At the r2SCAN meta-GGA level, NaHfON [P3m1] shows a V/N of 12.7 Å³ per atom.